Computed values

- ZnGeSi2P4 (I-4): MACE-MPA-0 (machine-learned potential) (remark: doubtful: it relaxed to a cell whose proportions differ from the given one's by over 8%) lowest optical phonon at the zone centre (negative if imaginary) 73.27 cm⁻¹
- ZrPtS4, 2D sheet, uniaxially strained in-plane by +1%, normal to a shortest lattice vector: PBEsol lowest optical phonon at the zone centre (negative if imaginary) -131.6 cm⁻¹
- PbSi3C4 (P3m1), +1.5% uniaxial strain along [11-20], other dimensions held: GFN1-xTB (tight binding) lowest optical phonon at the zone centre (negative if imaginary) 91.55 cm⁻¹
- In6AlP4As3 (R3m): GFN1-xTB (tight binding) lowest optical phonon at the zone centre (negative if imaginary) 14.35 cm⁻¹
- cubic SnP2 (Pa-3): MACE-MPA-0 (machine-learned potential) lowest optical phonon at the zone centre (negative if imaginary) 58.68 cm⁻¹
- Cu2InAlO4 (P-3m1): r2SCAN+rVV10 lowest optical phonon at the zone centre (negative if imaginary) 50.97 cm⁻¹
- InI, 2D sheet, uniaxially strained in-plane by -0.5%, normal to a shortest lattice vector: PET-OMAD-S (machine-learned potential) lowest optical phonon at the zone centre (negative if imaginary) 24.47 cm⁻¹
- tetragonal LiPt2InF8 (I422): MACE-MPA-0 (machine-learned potential) lowest optical phonon at the zone centre (negative if imaginary) -144.8 cm⁻¹
- TiAl (P4/nmm): MEAM (force field) lowest optical phonon at the zone centre (negative if imaginary) 89.08 cm⁻¹
- rhombohedral SrMgSe2 (R-3m), (0001)-plane biaxial strain: +1.5%: PBEsol lowest optical phonon at the zone centre (negative if imaginary) 113.5 cm⁻¹
- Pb3Hf2TiO9 (Pm): MACE-MPA-0+D3(BJ) (machine-learned potential) lowest optical phonon at the zone centre (negative if imaginary) -71.52 cm⁻¹
- trigonal LiAu2 (P-3m1), (0001)-plane biaxial strain: +1.2%: SevenNet-l3i5 (machine-learned potential) lowest optical phonon at the zone centre (negative if imaginary) 43.35 cm⁻¹
- B2NSb (P-6m2): LDA lowest optical phonon at the zone centre (negative if imaginary) -299.7 cm⁻¹
- Ag2Cd (I4/mmm), +1.5% biaxial strain in the (001) plane, other dimensions held: PET-OMAD-S (machine-learned potential) lowest optical phonon at the zone centre (negative if imaginary) 115.5 cm⁻¹
- antifluorite Rb2S (Fm-3m), -3% (001) biaxial strain, out-of-plane dimension fixed: PBEsol lowest optical phonon at the zone centre (negative if imaginary) 95.59 cm⁻¹
- fluorite ZrO2: PBEsol lowest optical phonon at the zone centre (negative if imaginary) 246.6 cm⁻¹
- orthorhombic Ta2O5 (Cmmm), (001)-plane biaxial strain: +0.5%: PBEsol lowest optical phonon at the zone centre (negative if imaginary) 27.33 cm⁻¹, mean electronic relative permittivity 5.516, long-wavelength refractive index (mean over directions) 2.349; vs experiment: unstrained Ta2O5 (phase not stated): electronic permittivity 4.84 (from refractive index squared), refractive index 2.28 (at 400 nm)
- tetragonal Y2PtZn (P4/mmm): PBE lowest optical phonon at the zone centre (negative if imaginary) 81.34 cm⁻¹
- β-Li3N, (10-10)-plane biaxial strain: +0.75%: LDA lowest optical phonon at the zone centre (negative if imaginary) 237.7 cm⁻¹, mean electronic relative permittivity 5.354, long-wavelength refractive index (mean over directions) 2.314; vs experiment: unstrained Li3N (P6/mmm): refractive index 2.12 (at 589 nm)
- hexagonal diamond Si (P6_3/mmc), ε_[1-100] = +0.5%, uniaxial: PET-OMat-S (machine-learned potential) lowest optical phonon at the zone centre (negative if imaginary) 118.7 cm⁻¹
- hexagonal AlN (P-6m2): rev-vdW-DF2 lowest optical phonon at the zone centre (negative if imaginary) -254.2 cm⁻¹
- trigonal GeSi3 (P3m1): GFN1-xTB (tight binding) lowest optical phonon at the zone centre (negative if imaginary) 76.41 cm⁻¹
- hexagonal SiGe (P-6m2), ε_[11-20] = +0.8%, uniaxial: Tersoff (force field) lowest optical phonon at the zone centre (negative if imaginary) 83.86 cm⁻¹
- α-Ti (P63/mmc): RPBE lowest optical phonon at the zone centre (negative if imaginary) 136.9 cm⁻¹